DFT results

Within GFN1-xTB (tight binding), GaAl$_6$PAs$_6$ (Imm2) ([010]–[100] shear strain: +3%) is found to have an energy relative to the unstrained cell of 1.190 meV/atom and a shear stress of 0.583 GPa.
Within r2SCAN, GST (Cm) (-3% [001] uniaxial strain) is found to have an energy relative to the unstrained cell of 5.939 meV/atom and a uniaxial stress, positive in tension of -2.026 GPa.
Within PET-OMAD-S (machine-learned potential), SnSi$_3$C$_2$Ge$_2$ (Pmm2) (+1.5% [010] uniaxial strain, lateral dimensions fixed) (remark: doubtful: it relaxed to a cell whose proportions differ from the given one's by over 8%) is found to have an energy relative to the unstrained cell of 1.874 meV/atom and a uniaxial stress, positive in tension of 2.304 GPa.
A nanosheet of Sn$_2$ZnO$_3$ (biaxially strained in plane by +4%) was studied in r2SCAN (remark: doubtful: it relaxed to a cell whose proportions differ from the given one's by over 8%), where its energy relative to the unstrained cell equals 22.53 meV/atom and its mean in-plane stress, positive in tension equals 2.484 N/m.
aluminum antimonide (F$\bar{4}$3m) (+3% [001] uniaxial strain, lateral dimensions fixed) was studied in SevenNet-0 (machine-learned potential), where its energy relative to the unstrained cell equals 5.656 meV/atom and its uniaxial stress, positive in tension equals 1.960 GPa.
Within Stillinger-Weber (force field), ordered CdS$_{0.5}$Se$_{0.5}$ (P3m1) ((0001) plane strained biaxially by -1.5%) is found to have an energy relative to the unstrained cell of 4.755 meV/atom and a mean in-plane stress, positive in tension of -1.972 GPa.
CoNiF4 (Cmmm) (+3.6% biaxial strain in the (001) plane, other dimensions held) was studied in MACE-MPA-0 (machine-learned potential), where its energy relative to the unstrained cell equals 16.83 meV/atom and its mean in-plane stress, positive in tension equals 5.559 GPa.
IrNiGeSi (Pmc2$_1$) (+3.6% [001] uniaxial strain) was studied in PBEsol (remark: doubtful), where its energy relative to the unstrained cell equals 9.624 meV/atom.
SrAg$_2$Si$_2$ (I4/mmm) ((001) plane strained biaxially by +1%) was studied in PET-OMAD-S (machine-learned potential), where its energy relative to the unstrained cell equals 1.266 meV/atom and its mean in-plane stress, positive in tension equals 1.094 GPa.
InGa$_2$P$_3$ (P3m1) (-3.6% (11$\bar{2}$0) biaxial strain, out-of-plane dimension fixed) was studied in GFN1-xTB (tight binding), where its energy relative to the unstrained cell equals 35.85 meV/atom and its mean in-plane stress, positive in tension equals -7.347 GPa.
Within MACE-MPA-0 (machine-learned potential), Li$_2$AuP (P6$_3$/mmc) ((0001) plane strained biaxially by -1.2%) is found to have an energy relative to the unstrained cell of 2.590 meV/atom and a mean in-plane stress, positive in tension of -2.279 GPa.
Within EAM (force field), Fe$_2$Co$_2$PtNi$_3$ (Pmm2) (-0.8% [100] uniaxial strain) is found to have an energy relative to the unstrained cell of 0.171 meV/atom and a uniaxial stress, positive in tension of -0.565 GPa.